First-principles data

orthorhombic MnPdPt3Zn3 in Pmmm by DFT-LDA (remark: doubtful: it includes the strain energy of another functional's geometry) => excess enthalpy over a mechanical mixture of Pmmm MnPd4Zn3 and Pmmm MnPt4Zn3 -13.51 meV per atom